| crystal | space group | system | method | result |
|---|---|---|---|---|
| IrCu2Al | F-43m | - | BEEF-vdW | density of states N(E) averaged over approximately E$_F$ ± 0.2 eV 0.361 states/eV per atom; average electron speed at the Fermi level 7.161 10⁵ m/s; polarization-averaged intraband plasma energy 6.394 eV; direction-averaged resistivity scaling figure of merit (ρ$_{0λ}$) 9.522 10⁻¹⁶ Ω m² |
| Cu$_4$YLa | F-43m | at the lattice parameters of LaYRu$_4$ | DFT-PBEsol | density of states N(E) averaged over approximately E$_F$ ± 0.2 eV 1.039 states/eV per atom; polarization-averaged intraband plasma energy 3.893 eV; direction-averaged resistivity scaling figure of merit (ρ$_{0λ}$) 9.879 10⁻¹⁶ Ω m² |